| Compound | Symmetry | Case | Theory | Workfunction [eV] |
|---|---|---|---|---|
| TiMoC | - | (11-20) film, about 8 Å thick, with Hf for the outermost Ti | optB88-vdW | 3.4 |
| Y-Ag-In compound Y₅AgIn₄ | P4/mmm, tetragonal | (101) surface, 10.5 Å film | BLYP | 2.8 |
| NbCr | Pm-3m | (110) surface, 4.3 Å film | r2SCAN+rVV10 | 4.5 |
| AuBi | Fddd | (001) surface, 11.6 Å film | DFT-HSE06 | 4.5 |
| TaIrSi | Pnma | (001) surface, 14.5 Å film | DFT (LDA) | 4.7 |
| Ti-Ru-Al compound TiRu₃Al₂ | - | slab model of the (010) surface, about 13 Å thick ({110} on the underlying cubic axes) | DFT-PBEsol | 4.8 |
| tantalum nickel arsenide (TaNi₇As₂) | I4/mmm, tetragonal | (100) surface, 3.7 Å film | SOGGA | 4.6 |
| Cu-In-Sn compound CuInSn | P4₂/mmc, tetragonal | (101) surface, 3.6 Å film | HSE12 | 4.2 |